DFT results

hydroxylated α-cristobalite SiO$_2$(101) (single silanols, 4.9 OH/nm²), band of the Si-O stretch of OH bonded to Si (mixed with the bend of OH bonded to Si; motion of the slab's own bonds; the lower in wavenumber of 2 such; 2 modes per cell) at the reacting site before the step O-SiMe3* + SiH2(NEt2)2 → O-SiH2(NEt2)* + SiMe3(NEt2) (earlier: SiMe3(NMe2) binds at O-H and loses NMe2 as HNMe2), 1.6 nm² cell by rev-vdW-DF2 (remark: such values missed their lab check in r2SCAN+rVV10) => intensity-weighted mean harmonic frequency 876 cm-1